Calculated properties

Task: estimate the PET-OMat-S (machine-learned potential) result for Al3N2P (space group P3m1).
Answer: compression modulus 129 GPa

Q: What does MACE-MPA-0 (machine-learned potential) give for Sc6InN7 (space group R-3m) (-1.5% biaxial strain in the (0001) plane)?
A: The strain energy is 7.883 meV per atom and the mean in-plane normal stress in the tension-positive convention is -7.391 GPa.